Calculated properties

F_O in amorphous In-Ga-Zn-O (In:Ga:Zn = 2:1:2), Fermi level at the conduction band edge, reference states ½F<sub>2</sub> and ½O<sub>2</sub>, oxygen site with original nearest neighbors Ga (1.90 Å) and Zn (2.05, 2.05, 2.05 Å); HSE06 (remark: a learned potential made the glass; not checked against measurements; one site in one model); energy required to form the defect in charge state +1: -1.05 eV
Al<sub>2</sub>O<sub>3</sub>(01-12) in R-3c, α-Al2O3 structure type, 17.4 Å slab optimized in a (1×1) cell, interlayer distance 1.35 Å at the cut, top and bottom terminated by O, for O lying 2.13 Å under the highest surface atom; r2SCAN; atomic displacement along the outward surface normal from the bulk-truncated position: -0.05 Å; lateral atomic relaxation from the bulk-truncated position: 0.03 Å; net Bader charge: -1.68 e; nearest O–Al separation: 1.823 Å
Hf<sub>0.5</sub>Zr<sub>0.5</sub>O<sub>2</sub>:La (Pca2₁, 12.5% cation-site substitution, 3.12% of O sites vacant for charge balance), zero stress, single Hf<sub>14</sub>Zr<sub>14</sub>La<sub>4</sub>O<sub>62</sub> SQS, single domain, axis 1 ∥ long axis, axis 3 ∥ P (fluorite reference); LDA (remark: not checked against measurements); piezoelectric strain coefficient d<sub>31</sub>: 1.4 pm/V; piezoelectric strain coefficient d<sub>32</sub>: -5.0 pm/V; piezoelectric strain coefficient d<sub>15</sub>: 2.9 pm/V; piezoelectric strain coefficient d<sub>24</sub>: 8.5 pm/V
elementary step CH<sub>2</sub>C(O)O* + * → CHC(O)O* + H* on Ir(111); harmonic transition-state theory on optB88-vdW//rev-vdW-DF2 (remark: the same calculation in rev-vdW-DF2 missed its lab check on barriers); log10(k<sub>f</sub>/s⁻¹) at 200 °C: 7.3; log10(k<sub>f</sub>/s⁻¹) at 300 °C: 8.4; log10(k<sub>f</sub>/s⁻¹) at 400 °C: 9.2; base-10 logarithm of the per-site reverse rate constant in s⁻¹ at 300 °C and unit coverages: 8.0